First-principles data

LuScSi2O7 (C2), neutral silicon vacancy (V_Si), 33-atom cell, from the pure elements by r2SCAN+rVV10 (remark: doubtful: it includes the strain energy of another functional's geometry) → defect formation enthalpy ΔH_f 16.0 eV
Ga2AlAs3 (P3m1), substitutional lead on the gallium site (Pb_Ga) (site 1 of 2), 1 in 8 by MACE-MPA-0 (machine-learned potential) → energy of substitution 1.5 eV
NiPtAs4 (P2_1/c) by PBE → electronic density of states near the Fermi level (within about 0.4 eV) 0.223 states/eV per atom, G_H 69.13 GPa, Young's modulus (Voigt–Reuss–Hill average) 174.4 GPa, highest Γ-point phonon frequency of the simulation cell 270.3 cm-1, isotropic Poisson ratio (VRH) 0.262, polycrystalline longitudinal sound velocity 4.957 km s⁻¹
rock-salt PbTe(001) surface (Fm-3m), 9.7 Å film by HSE06@PBE → calculated E_g^dir 1.137 eV [experimental value: bulk PbTe (rocksalt, Fm-3m): smallest direct gap = 0.32 eV (300 K, direct)]
D019 Mg3Cd(0001) surface, 10.2 Å film by PBE → E_vac − E_F 3.9 eV
rock-salt TiN (Fm-3m), (001) surface, 8.3 Å film by LDA → E_surf 1.8 J/m²
PbCdTe2 (R-3m), (11-20) surface, 6.6 Å film by PBE → electron affinity 4.4 eV
PbSe (Cmcm), substitutional bismuth on the selenium site (Bi_Se), 1 in 12 by r2SCAN+rVV10 (remark: doubtful: it includes the strain energy of another functional's geometry) → energy of substitution 2.4 eV